DFT results

Formula & Symmetry & Case & Theory & Result \\
\hline
Cs2Bi2O5 & P1 & -0.75% uniaxial strain along [100] & GGA-PBEsol & lattice parameter a 5.846 Å; b 6.667 Å; c-axis length 6.941 Å; mass density 6.052 g/cm^3; average nearest-neighbour interatomic distance 2.276 Å; min. Cs–1NN distance 2.880 Å \\
orthorhombic Nb3CuAu2Zn6 & No. 65 & - & r²SCAN & lattice parameter a 4.013 Å; b 12.06 Å; c-axis length 7.578 Å; mass density 10.22 g/cm^3; average nearest-neighbour interatomic distance 2.696 Å; min. Cu–1NN distance 2.668 Å \\